Simulation summary

| Compound | Symmetry | Functional | Result |
|---|---|---|---|
| ScInAl2N4 | P-4m2 | HSE06 | computed smallest direct gap 3.254 eV; hole mass (harmonic mean over directions) 0.979 m_e |
| BaCaPd | P2_1/m | r²SCAN | formation energy -0.49 eV/atom |